Simulation summary

At the DFT-PBEsol level, ordered Al<sub>0.5</sub>In<sub>0.5</sub>N in P2/m (ordering with P2/m symmetry, 56% of pairs unlike) shows a ΔE relative to the Pm ordered structure (44% unlike pairs) of 11.24 meV/atom.